DFT results

formula; system; theory; remark; result
α-cristobalite SiO2(101) slab with single (Q3) silanols at a coverage of 4.9 nm⁻²; "N atom (in C6H20GeHfN3O3; bonded to 2 C and Hf; one of 3 alike) of the adsorbed product of the step Ge-O-H* + Hf(NMe2)4 → Ge-O-Hf(NMe2)3* + HNMe2 (earlier: GeCl4 binds at O-H and loses Cl as HCl, then H2O replaces the grafted group's Cl with OH, releasing HCl (three times)), at a coverage of 0.61/nm²"; PBEsol ΔSCF on r2SCAN+rVV10 geometries; "not checked against measurements; the product may have lower forms"; N 1s ΔBE (ref.: N bound to 2 C and 1 Hf in gaseous Hf[N(CH3)2]4) -0.05 eV
β-Si3N4(0001) with 6.0 NH2 and 6.0 NH per nm²; "N atom (in C6H18HfN3; bonded to 2 H and Hf; accepting an H bond from N) of the adsorbed product of the step N-Hf(NEtMe)3* + NH3 → N-Hf(NH2)(NEtMe)2* + HNEtMe (earlier: Hf(NEtMe)4 binds at N-H and loses NEtMe as HNEtMe), coverage 0.67 per nm²"; HSE06 ΔSCF on r2SCAN+rVV10 geometries; "not checked against measurements; the product may have lower forms"; ΔBE(N 1s) vs. gas-phase NH3 (reference N bonded to 3 H) -4.28 eV